[r²SCAN] amorphous InGaZnO4 of low density (5.53 g/cm³), Zn atom (bonded to 4 O at 1.89 to 2.10 Å), defect-free, quenched sample 7 (remark: such values missed their lab check; a learned potential made the glass): nuclear quadrupole coupling constant C_Q of ⁶⁷Zn = -19.3 MHz, asymmetry parameter of the nuclear quadrupole interaction = 0.72